{"formula": "intermetallic MnCo4(110)", "sg": "I4/m", "case": "d_slab = 11.6 Å", "xc": "GGA-PBEsol", "remark": "doubtful", "work function Φ [eV]": 4.49}
{"formula": "LaSc2In3", "sg": "P4/mmm", "case": "(101) surface, 10.3 Å film", "xc": "optB88-vdW", "work function Φ [eV]": 3.63}
{"formula": "Pt2ZnSi2 (platinum zinc silicide)", "sg": "C2/m", "case": "(110) face, d_slab = 12.4 Å", "xc": "N12", "remark": "doubtful: the cells may differ in a second way, such as a distortion that only some of them made, so their differences needn't come from the stated change", "work function Φ [eV]": 4.55}
{"formula": "RhPt2B (rhodium platinum boride)", "sg": "Pmmn", "case": "(100) face, d_slab = 6.9 Å", "xc": "r²SCAN", "work function Φ [eV]": 4.91}
{"formula": "MgLaPt4Al2", "sg": "R-3m", "case": "(11-20) surface, 10.7 Å film", "xc": "TASK", "work function Φ [eV]": 3.75}
{"formula": "HfPtGe (hafnium platinum germanide)", "sg": "Pnma", "case": "(001) face, d_slab = 7.6 Å", "xc": "r²SCAN", "remark": "doubtful", "work function Φ [eV]": 3.69}
{"formula": "ordered Zr2Ge0.5Si0.5(101)", "sg": "P4/mcc", "case": "d_slab = 6.2 Å", "xc": "r²SCAN+SOC", "work function Φ [eV]": 3.24}
{"formula": "intermetallic CoGa2(010)", "sg": "Fddd", "case": "d_slab = 6.5 Å", "xc": "HSE", "work function Φ [eV]": 4.62}
{"formula": "Sr4YTe5", "sg": "I4/m", "case": "(110) surface, 7.2 Å film", "xc": "GGA-PBEsol", "work function Φ [eV]": 2.30}
{"formula": "intermetallic SrCu", "case": "(11-20) slab, ~8 Å thick", "xc": "HSE", "remark": "doubtful: this k-mesh is coarse for a metal", "work function Φ [eV]": 2.71}
{"formula": "MoAs2", "sg": "C2/m", "case": "(110) surface, 9.1 Å film", "xc": "TASK", "work function Φ [eV]": 4.53}
{"formula": "intermetallic Zr3In(0001)", "sg": "P63/mmc", "case": "d_slab = 10.3 Å", "xc": "GGA-PBEsol", "work function Φ [eV]": 4.10}
{"formula": "PdAl4Si", "sg": "I41/amd", "case": "(110) surface, 10.5 Å film", "xc": "TM", "work function Φ [eV]": 4.40}
{"formula": "Fe2Ni", "sg": "Pnma", "case": "(100) surface, 10.0 Å film", "xc": "r²SCAN", "work function Φ [eV]": 4.01}
{"formula": "intermetallic RuPtZnAl(110)", "sg": "F-43m", "case": "d_slab = 17.0 Å", "xc": "GGA-PBEsol", "work function Φ [eV]": 4.93}
{"formula": "intermetallic Sc4Ir3(0001)", "sg": "R-3m", "case": "d_slab = 7.3 Å", "xc": "mBEEF", "work function Φ [eV]": 2.87}